Calculated properties

| formula | symmetry | system | theory | result |
|---|---|---|---|---|
| monoclinic ScZr₅N₆(010) slab | C2/m, monoclinic | 9.6 Å thick film | PBEsol | density of states within about 0.2 eV of the Fermi level 0.349 states/eV per atom |
| rhombohedral MoPd₄(101̄1) slab | R3̄m, rhombohedral | 7.1 Å thick film | EAM (force field) | surface energy 1.75 J/m2 |
| cubic Y₄O | Pm3̄m, cubic | neutral O vacancy, calculated in a cell of 35 atoms | HSE06 | density of states within about 0.4 eV of the Fermi level 0.989 states/eV per atom |
| tetragonal Ca₂Pd₃AuGa₄ | P4̄m2, tetragonal | neutral antisite Pd on the Ga sublattice (site 3 of 3), 30-atom simulation cell, with respect to the elemental phases | r2SCAN | formation energy 0.56 eV |